Calculated properties

adsorbate-free Si(001)-(2x1), band of the bend of SiH bonded to three Si (the higher in wavenumber of 2 such; one mode per cell) at the reacting site after the step BH3(g) → BH2* + H* (at the two atoms of one dimer (bare Si and bare Si)), 2.4 nm² cell by r2SCAN+rVV10 (remark: the product may have lower forms) -> ω_harm 620 cm^-1, vibrational wavenumber in the harmonic approximation with hydrogen exchanged for deuterium 457 cm^-1
a-SiO₂ terminated by OH at an areal density of 4.1 nm⁻², band of the antisymmetric C-H stretch of CH2 bonded to C and N (mixed with the symmetric C-H stretch of CH3 bonded to C; 2 modes per cell) at the reacting site after the step O-H* + O-Hf(NEtMe)3* → (O)2Hf(NEtMe)2* + HNEtMe (earlier: Hf(NEtMe)4 binds at O-H and loses NEtMe as HNEtMe), 1.5 nm² cell by rev-vdW-DF2 (remark: such values missed their lab check in r2SCAN+rVV10; one small patch, and a learned potential made the glass; the product may have lower forms) -> ω_harm (intensity-weighted mean) 2941 cm^-1